First-principles data

Ca$_{3}$As$_{2}$ [R$\bar{3}$c] was studied in r²SCAN+rVV10, where its mass per unit volume equals 2.92 g/cm³, its signed distance to the hull of all other phases (positive above) equals 62 meV per atom and its cohesive energy equals 3.87 eV/atom. Measurements on Ca3As2 (phase not stated) find a density of 3.031 g/cm³ (298 K). Within r²SCAN+U, FeNiF$_{6}$ [P4/m] is found to have a mass per unit volume of 3.64 g/cm³, a signed distance to the hull of all other phases (positive above) of 54 meV per atom and an electronic density of states at the Fermi level N(E$_{F}$) of 0.16 per eV per atom. MnCa$_{2}$I$_{6}$ [R$\bar{3}$] was studied in r²SCAN+rVV10, where its mass per unit volume equals 4.36 g/cm³, its signed distance to the hull of all other phases (positive above) equals 12 meV per atom and its cohesive energy equals 3.34 eV/atom. TaAlO$_{4}$ [C2/m] was studied in GGA-PBE, where its mass per unit volume equals 6.23 g/cm³, its signed distance to the hull of all other phases (positive above) equals -30 meV per atom and its cohesive energy equals 6.94 eV/atom. In experiments on TaAlO4 (alumotantite, Pbcn), the density is 7.47 g/cm³. Within GGA-PBE, ZrRuTe [F-43m] is found to have a mass per unit volume of 8.43 g/cm³ and a cohesive energy of 5.82 eV/atom. Within r²SCAN+rVV10, VPS$_{3}$ [R$\bar{3}$] is found to have a mass per unit volume of 3.08 g/cm³, a signed distance to the hull of all other phases (positive above) of -41 meV per atom and a cohesive energy of 4.33 eV/atom. Within r²SCAN, V$_{2}$BiGdO$_{8}$ [I$\bar{4}$] is found to have a mass per unit volume of 6.63 g/cm³, a signed distance to the hull of all other phases (positive above) of 12 meV per atom and a cohesive energy of 5.87 eV/atom. Within r²SCAN, Sn2SiS4 [Fd-3m] is found to have a mass per unit volume of 3.94 g/cm³, a signed distance to the hull of all other phases (positive above) of 193 meV per atom, a cohesive energy of 3.70 eV/atom and an electronic density of states at the Fermi level N(E$_{F}$) of 0.22 per eV per atom. Experimentally, Sn2SiS4 (monoclinic, P21/c) has a density of 3.869 g/cm³ (X-ray density). Within r²SCAN, SnCuRhNi [F$\bar{4}$3m] is found to have a mass per unit volume of 10.28 g/cm³, a cohesive energy of 4.51 eV/atom and an electronic density of states at the Fermi level N(E$_{F}$) of 0.60 per eV per atom. Within GGA-PBE, Ba3Tm2W2O12 [P-4m2] is found to have a mass per unit volume of 7.52 g/cm³ and a signed distance to the hull of all other phases (positive above) of 32 meV per atom. Within r²SCAN, Fe$_{2}$PaP$_{2}$ [I4/mmm] is found to have a mass per unit volume of 9.85 g/cm³, a cohesive energy of 5.30 eV/atom and an electronic density of states at the Fermi level N(E$_{F}$) of 0.501 per eV per atom. AlHSe [P$\bar{6}$m2] was studied in r²SCAN+rVV10, where its mass per unit volume equals 3.33 g/cm³, its signed distance to the hull of all other phases (positive above) equals 195 meV per atom and its cohesive energy equals 3.32 eV/atom. Within r²SCAN, Sn$_{2}$NbTiMg$_{2}$ [P$\bar{4}$m2] is found to have a mass per unit volume of 5.60 g/cm³, a signed distance to the hull of all other phases (positive above) of 66 meV per atom, a cohesive energy of 3.73 eV/atom and an electronic density of states at the Fermi level N(E$_{F}$) of 0.62 per eV per atom. Within r²SCAN, FeBaN$_{2}$ [Cmce] is found to have a mass per unit volume of 5.81 g/cm³, a signed distance to the hull of all other phases (positive above) of -18 meV per atom and a cohesive energy of 4.65 eV/atom. Within GGA-PBEsol, NbCuS$_{2}$ [R3m] is found to have a mass per unit volume of 5.66 g/cm³ and an electronic density of states at the Fermi level N(E$_{F}$) of 0.06 per eV per atom. Within r²SCAN, Ba2AlSbO6 [Fm-3m] is found to have a mass per unit volume of 6.81 g/cm³, a signed distance to the hull of all other phases (positive above) of 6 meV per atom and a cohesive energy of 5.43 eV/atom.